DFT results

formula, symmetry, system, method, remark, result
amorphous Ga-Zn-O with Ga:Zn = 1:5, -, "Zn atom (with a share of the trapped electrons; neighbours O at 1.89 and 1.93 Å; nearest metal Ga at 2.45 Å; 1.57 Å from the defect) at an O vacancy (charge 0; the missing O was bonded to 1 Ga and 2 Zn; nearest metals Zn at 1.6 Å, Zn at 1.6 Å, Ga at 1.6 Å, Zn at 3.2 Å and Zn at 3.4 Å)", HSE06 on r2SCAN geometries, such values missed their lab check; a learned potential made the glass, ⁶⁷Zn NMR quadrupolar coupling parameter C_Q 36.4 MHz; asymmetry ηQ of the quadrupole coupling tensor 0.29
"p(2×2)-reconstructed Ge(100) slab (initially adsorbate-free, tilted dimers) with F added at a surface density of 9.4 nm⁻²", -, "recoil ejection of GeF from the surface, E_kick = 5.927 eV away from the surface along its normal, on GeF as a whole, single run, 2 Ge-Ge and 2 Ge-F anchoring bonds, Ge 1.73 Å below the topmost atom, 1.28 nm² cell, 0 K", r2SCAN molecular dynamics, -, "Δz(GeF, t = 150.38 fs) 3.54 Å; Δz(GeF, t = 179.8 fs) 4.03 Å; Δz(GeF, t = 212.49 fs) 4.53 Å"
reaction Rh(CH2CHCH2)(CO)2* → Rh(CO)2* + CH2CHCH2* on Al/Rh-terminated RhAl(110) precovered with 4.0 C2H5 per nm², -, slab area 1.01 × 10⁻¹⁴ cm² per cell, rev-vdW-DF2, "this method missed its lab check on clean surfaces' barriers; the layer rearranges into a higher form than its reference, and a lower one may exist; DFT didn't follow the whole path", "intrinsic activation energy of the surface step, from the adsorbed reactant 1.29 eV"
C diffusion along the coherent interface of Ir(111) with Ru(0001), -, "1:1 surface cells in registry, relative rotation 0°, ruthenium strained by 0.5% and 0.5%", DFT (r2SCAN), this method missed its lab check; an idealized interface, "activation energy for diffusion along [-101] (including any defect formation energy) 1.29 eV; activation energy for diffusion along [1-21] (including any defect formation energy) 1.29 eV; change in diffusion activation energy from bulk to boundary (direction of lowest activation energy) -0.26 eV; activation enthalpy of s·δ·Dgb relative to volume diffusion, lowest-energy direction -0.75 eV"
amorphous Ga-Zn-O with Ga:Zn = 1:1, -, "Zn atom (neighbours O at 1.90, 2.03, 2.04 and 2.05 Å; nearest metal Zn at 2.79 Å; 3.89 Å from the defect) at interstitial H (charge +1; as a hydroxyl; nearest metals Ga at 2.4 Å, Zn at 2.6 Å, Ga at 3.2 Å, Zn at 3.4 Å and Zn at 3.6 Å)", LAK on r2SCAN geometries, "such values missed their lab check; a learned potential made the glass; includes a lasting rearrangement of the glass; the sign means little, as η is near 1", ⁶⁷Zn NMR quadrupolar coupling parameter C_Q -25.0 MHz; asymmetry ηQ of the quadrupole coupling tensor 0.95
amorphous In-Ga-Zn oxide (In:Ga:Zn = 1:2:1), -, H that isn't a hydroxyl's at an O vacancy holding one H (charge 0; with one electron trapped on metals), LAK on r2SCAN geometries, not checked against measurements; a learned potential made the glass; such forms are almost never the stable ones; some sites may ionize in a larger cell; some sites have a separate and much higher structure than the next lower charge's, "mean ¹H Fermi contact hyperfine coupling across 21 sites 43 MHz; minimum isotropic ¹H HFCC across 21 sites -5.0 MHz; isotropic ¹H HFCC (max. of 21 sites) 132 MHz; 1σ spread in A_iso(¹H) across 21 sites 42 MHz; ¹H isotropic hfc, mean over 5 sites where it bonds to 1 Ga 23 MHz"
fluorinated monoclinic HfO2(-111) surface at a F coverage of 18.3 nm⁻², -, "reaction Hf(CH3COO)2* + F* + CH3COOH(g) → Hf(CH3COO)3* + HF(g) at a top Hf atom (originally bonded to 6 F; already out on the surface, 6.3 Å from its lattice site), with surface reconstruction, 1.31 nm² surface cell", HSE06-D3(BJ)//r2SCAN+rVV10, "not checked against measurements; includes a rearrangement of the surface; the last uptake includes an O atom's return to its site; the surface has many rebuilt forms, and lower ones may exist; the surface is metastable, as it has a lower form", ΔE_rxn for the ligand-uptake step -0.45 eV
β-Si3N4(0001) passivated by 6.0 NH2 and 6.0 NH per nm², -, "etch step (*N)2(*NH)Si(NH2) + HF(g) + H2O(g) → (*N)(*NH)SiF(NH2) + *NH + H2O(g) (HF breaking the Si-N back bond (to *N), with H2O as the proton's relay), periodic surface cell, 1.50 nm² in area", transition-state theory on rev-vdW-DF2//r2SCAN+rVV10, r2SCAN+rVV10 missed its lab check on barriers, log10(k/s⁻¹) from the adsorbed state at 25 °C -27.2; log10(k/s⁻¹) from the adsorbed state at 250 °C -10.1; log10(k/s⁻¹) from the adsorbed state at 600 °C -0.9
amorphous In-Ga-O with In:Ga = 1:2, -, "O atom (bonded to 3 Ga at 1.84 to 1.98 Å), pristine, quenched model 7", HSE06 on r2SCAN geometries, such values missed their lab check; a learned potential made the glass, ¹⁷O C_Q 5.41 MHz
diamond cubic Si, Fd-3m, "As on Si's site next to Pt on Si's site, net spin 0 μB at charge +1 and 1 μB at charge 0", DFT (r2SCAN), "such barriers missed their lab check, and real ones can be far lower", "electron capture barrier from Marcus theory (initial charge state +1) 0.21 eV; Marcus hole-capture barrier, q = 0 0.27 eV"
Ru(0001) with a (2×2) O adlayer at quarter-monolayer coverage in hcp hollows, -, "band of the C-C stretch of CH bonded to two C and Ru (mixed with the bend of CH bonded to two C and Ru; the 2nd highest in wavenumber of 4 such; 2 modes per cell) at the reacting site after the step RuCp2 → Ru(C5H5)* + C5H5*, computational cell 1.0 nm² in area", r2SCAN+rVV10, not checked against measurements; the product may have lower forms, surface-normal component of the infrared intensity per cell 0.0 km/mol
hydroxylated anatase TiO2(001) with 4.7 terminal OH/nm², -, "reaction O-Ti(NEtMe)3* + H2O → O-Ti(NEtMe)2(OH)* + HNEtMe (co-reactant's ligand exchange; following O-H* + Ti(NEtMe)4 → O-Ti(NEtMe)3* + HNEtMe; the grafted Ti is bonded to one O of the surface), slab model with a 1.28 nm² lateral cell", r2SCAN+rVV10, the starting surface has a lower form, "d(Ti-O) of the new bond, product 1.86 Å; d(H-O) of the new bond, product 0.99 Å"
decomposition of adsorbed CHCHCCHCHCHCO to adsorbed CHCHCHCCHCH and adsorbed CO on the Rh(100) surface, -, -, rev-vdW-DF2, this method missed its lab check, "intrinsic activation energy of the surface step, from the adsorbed reactant 0.88 eV"
diffusion of the pair of substitutional Pt and a vacancy on Ni sites along the Σ3 (111)[1-10] symmetric tilt grain boundary in CsCl-type NiAl, -, -, DFT-PBEsol, not checked against measurements, E_segr vs the same defect in bulk NiAl (<0 = bound) -0.46 eV
α-Al2O3, R-3c, "Mg on Al's site next to Zr on Al's site, charge -1, spin 1/2, about C1 symmetry, nucleus: O with 3 Al at 1.80 to 1.95 Å and 1 Zr at 2.09 Å, 2.09 Å from the atom with the most spin", DD-PBE0 on HSE06 geometries, -, ¹⁷O isotropic hyperfine coupling constant -0.15 MHz; anisotropic ¹⁷O hyperfine coupling constant b (A∥ = a + 2b) -5.82 MHz; ¹⁷O CQ 2.32 MHz; integrated spin magnetization in the atom's Voronoi volume 0.065 electrons
wurtzite aluminum nitride, P63mc, "point defect Os_Al, charge -2, spin 3/2, about C3v symmetry, nucleus: Al with 4 N at 1.82 to 1.93 Å, 2.84 Å from the atom with the most spin, mean of 3 alike", PBEsol on HSE06 geometries, -, ²⁷Al nuclear quadrupole coupling constant (NQCC) -5.85 MHz; integrated spin magnetization in the atom's Voronoi volume 0.032 electrons